Calculated properties

compound; system; theory; Bader partial charge of the reacting oxygen atom at the transition state [e]; Bader partial charge of the reacting hydrogen atom at the transition state [e]; Bader partial charge of the reacting manganese atom at the transition state [e]
α-cristobalite SiO2(101) with 4.9 single silanols per nm²; reaction O-H* + MnCp2 → O-Mn(C5H5)* + CpH (first ligand exchange), 1.63 nm² cell; r²SCAN+rVV10; -1.51; 0.45; 1.35